DFT results

Compound & Space group & Case & Functional & Remark & Result & experiment \\
\hline
(10$\bar{1}$1)-oriented Ti$_2$V$_2$W$_3$ surface & R$\bar{3}$m & 3.7 Å thin film & DFT (r2SCAN) & - & surface formation energy 2.8 J/m² & - \\
(110)-oriented Rb$_4$GaI$_5$ surface & I4 & 15.9 Å thin film & DFT-PBEsol & - & electron affinity χ 1.4 eV & - \\
orthorhombic CaTiO$_3$ & - & Ta$_{\mathrm{Ti}}$ center, 1/8 substitution & r2SCAN+D3(BJ) & - & energy of substitution 0.9 eV & - \\
(100)-oriented CdHg$_4$Se$_4$Te surface & I$\bar{4}$m2 & 4.4 Å thin film & vdW-DF-cx & doubtful: it includes the strain energy of another functional's geometry & surface formation energy 0.3 J/m² & - \\
Ca$_2$Pb$_3$As$_3$O$_{12}$Br & P6$_3$/m & - & DFT (LDA) & doubtful: it includes the strain energy of another functional's geometry & formation energy -2.0 eV per atom & - \\
TaW$_3$S$_7$Te & P3m1 & - & r2SCAN+D3(BJ) & - & mean density of states in a window of roughly ±0.4 eV centred on E$_F$ 0.205 states/eV per atom & - \\
Ta2WCo9 & - & (0001) film, about 12 Å thick ({111} on the underlying cubic axes), with Ir for the outermost Co & DFT (r2SCAN) & - & mean density of states in a window of roughly ±0.2 eV centred on E$_F$ 0.736 states/eV per atom & - \\
TaNi$_5$ & F$\bar{4}$3m & Cu$_{\mathrm{Ni}}$ center (16-fold site), 1/20 substitution & DFT-PBEsol & - & energy of substitution 0.1 eV & - \\
PtNb$_2$Te$_6$ & C2/m & atomically thin sheet, layer count 2 & vdW-DF-C09 & - & electron work function 4.8 eV & - \\
MgGa & P$\bar{6}$m2 & - & DFT (r2SCAN) & - & lattice constant a 3.179 angstrom; unit-cell parameter c 4.425 angstrom & - \\
Ba$_3$MgO & Pm$\bar{3}$m & v$_{\mathrm{Mg}}^{0}$ center, cell size N$_{atoms}$ = 40 & v2-sregTM & - & mean density of states in a window of roughly ±0.4 eV centred on E$_F$ 0.935 states/eV per atom & - \\
Ti4In & Immm & - & DFT (r2SCAN) & - & volume per atom 18 A^3/atom & - \\
ZnSn3O4 & - & sheet & HSEsol & doubtful & ionization potential (IP) 3.7 eV & - \\
Li$_3$Tl & Fm$\bar{3}$m & Sn$_{\mathrm{Tl}}$ center, 1/8 substitution & DFT (r2SCAN) & - & mean density of states in a window of roughly ±0.4 eV centred on E$_F$ 0.361 states/eV per atom & - \\
BiIn$_2$SbTe$_6$ & Pm & atomically thin sheet, layer count 2 & DFT (LDA) & doubtful & electron work function 5.0 eV & - \\
(100)-oriented Mg$_4$NiO$_5$ surface & C2/m & 17.1 Å thin film & PBEsol+DMFT & - & theoretical band gap E$_g$ 1.4 eV & - \\
Rb2CdSnTe4 & I-42m & neutral Cd vacancy, 32-atom cell, from the pure elements & DFT-PBEsol & - & energy of formation 2.6 eV & - \\
(100)-oriented TaNb$_2$CrN$_2$ surface & P4/nmm & 7.6 Å thin film & DFT-PBEsol & doubtful & mean density of states in a window of roughly ±0.2 eV centred on E$_F$ 0.695 states/eV per atom; spin polarization near the Fermi level 6.73 %; maximum site-projected spin moment 1.477 Bohr magnetons & - \\
CaIrP & I41md & - & hybrid DFT (HSE06) & - & mean density of states in a window of roughly ±0.2 eV centred on E$_F$ 0.357 states/eV per atom & - \\
Zr$_5$Te$_6$ & P$\bar{3}$m1 & La$_{\mathrm{Zr}}$ center (site 1 of 4), 1/15 substitution & DFT (r2SCAN) & - & mean density of states in a window of roughly ±0.4 eV centred on E$_F$ 0.618 states/eV per atom & - \\
Ba3Zr2TaO9 & P-3m1 & - & hybrid DFT (HSE06) & - & mean density of states in a window of roughly ±0.4 eV centred on E$_F$ 0.171 states/eV per atom & - \\
YMnGe & Pnma & v$_{\mathrm{Ge}}^{0}$ center, cell size N$_{atoms}$ = 24 & hybrid DFT (HSE06) & - & mean density of states in a window of roughly ±0.4 eV centred on E$_F$ 0.527 states/eV per atom; spin polarization near the Fermi level 0.75 %; total spin magnetic moment of the cell 0.436 Bohr magnetons; maximum site-projected spin moment 4.355 Bohr magnetons & - \\
In$_3$AlN$_4$ & P3m1 & Zn$_{\mathrm{In}}$ center (site 1 of 6), 1/18 substitution & DFT-PBEsol & - & energy of substitution 1.0 eV & - \\
(110)-oriented RuRh$_2$NiAl$_4$ surface & P4mm & 10.5 Å thin film & r2SCAN+rVV10 & - & mean density of states in a window of roughly ±0.2 eV centred on E$_F$ 0.360 states/eV per atom & - \\
alpha-V2O5 & Pmmn & As substituting for V, 1 in 8 & r2SCAN+D3(BJ)-ATM & - & theoretical maximum gap around the Fermi energy 1.615 eV; theoretical gap between the highest occupied and lowest unoccupied levels 1.615 eV & undoped V2O5 (Pmmn): band gap = 2.35 eV \\
LiNbO3-type ZnGeO$_3$ & - & Cu$_{\mathrm{Zn}}$ center, 1/8 substitution & DFT (r2SCAN) & - & total spin magnetic moment of the cell 1 Bohr magnetons; maximum site-projected spin moment 0.662 Bohr magnetons & - \\
(10$\bar{1}$0)-oriented Mg$_2$LaAu$_4$Zn surface & R$\bar{3}$m & 5.2 Å thin film & DFT-PBEsol & - & electron work function 3.8 eV & - \\
CaRuCuSi2 & I-4m2 & (100) surface, 11.9 Å film & DFT-PBEsol & - & mean density of states in a window of roughly ±0.2 eV centred on E$_F$ 0.518 states/eV per atom & - \\
ZrTi$_3$N & Pm$\bar{3}$m & Zr$_{\mathrm{Ti}}^{0}$ center, cell size N$_{atoms}$ = 40 & DFT (r2SCAN) & - & average nearest-neighbor outward relaxation at the defect site 0.092 angstrom; max. displacement of host atoms 0.092 angstrom & - \\
In$_3$Al$_2$P$_2$N$_2$As & Pm & - & BEEF-vdW & doubtful: it includes the strain energy of another functional's geometry & mixing enthalpy with respect to R3m In$_3$Al$_2$N$_4$As and R3m In$_3$Al$_2$P$_4$As 94.20 meV atom⁻¹ & - \\
fergusonite LuNbO4 & C2/c & La substituting for Lu, 1 in 4 & MACE-MPA-0+D3(BJ) (machine-learned potential) & - & energy of substitution 0.6 eV & - \\
(010)-oriented Cu$_2$NiO$_3$ surface & Pmmn & 14.0 Å thin film & DFT-PBEsol & not the ground state & electron work function 4.8 eV & - \\